Formula; Functional; Remark; Energy barrier for passing through the monolayer from the landing site [eV]
single magnesium adatom on suspended monolayer PtSe₂ (1T polytype) without defects; RPBE on r2SCAN+rVV10 geometries; "not checked against measurements; may not be converged; a trap on the path costs more to leave"; 1.02
one In atom on unsupported monolayer 1H-MoS₂ with a 21.8° tilt boundary of pentagon-heptagon pairs, S-S bonded; HSE06+rVV10 on r2SCAN+rVV10 geometries; not checked against measurements; 1.99
Sb adatom on free-standing graphene with a divacancy having 4 edge C atoms substituted by O; RPBE on r2SCAN+rVV10 geometries; "not checked against measurements; assumes that the spin changes freely"; 2.03
one Bi atom on a perfect, vacancy-free 1H-MoSe₂ ML sheet (freestanding); rev-vdW-DF2 on r2SCAN+rVV10 geometries; "not checked against measurements; assumes that the spin changes freely"; 5.33